Simulation summary

Calculations on Ta on the Hf site in tetragonal Ir9ZrHf2 (space group P4/mmm) (1 in 4) with r2SCAN yield an a-axis length of 3.938 Å, a c lattice constant of 11.82 Å, a mean dopant–neighbour distance over the 12 closest atoms of 2.760 Å and a volume change per atom of -0.575 %.
Calculations on a film, in (111) orientation, of CmPd3 (about 7 Å thick) with PBEsol (remark: not the ground state) yield an a-axis length of 5.782 Å, an average nearest-neighbor distance of 2.828 Å and a thickness between the outermost atoms of 4.884 Å.
With r2SCAN, we obtain for F substituting for O (3-fold site) in SrCu2O3 (space group Cmmm) (16.7% F) an a-axis length of 4.080 Å, a c lattice constant of 3.470 Å, a mean dopant–neighbour distance over the 3 closest atoms of 2.109 Å and a volume change per atom of 2.219 %.
Calculations on La2ScZrAs4 (space group P2/m) with r2SCAN yield an a-axis length of 7.100 Å, a unit-cell parameter b of 4.096 Å and a c lattice constant of 7.162 Å.